am-InGaZnO4, O atom (bonded to 2 In, 1 Ga and 1 Zn; 2.91 Å from the defect) at an O vacancy (charge +2; the missing O was bonded to 1 In and 2 Zn; nearest metals In at 2.2 Å, Zn at 2.4 Å, Zn at 2.5 Å, Ga at 2.7 Å and Ga at 2.8 Å) by LAK on r²SCAN geometries (remark: such values missed their lab check; a learned potential made the glass) -> C_Q(¹⁷O) -1.52 MHz